Computed values

Crystal  Symmetry  System  Theory  Remark  Resistivity from phonons at 300 K (in the basal plane) [μΩ cm]  Resistivity from phonons at 300 K (along c) [μΩ cm]  Electron-phonon coupling constant λ  Electrons' mean free path at 300 K [nm]
CuAuY2Ge2  P3m1  -  PBEsol  doubtful  44.46  137.6  0.135  22.36
Sc3Al  I4/mmm  on the lattice of Sc3Ga  PBEsol  -  64.09  37.27  0.344  3.650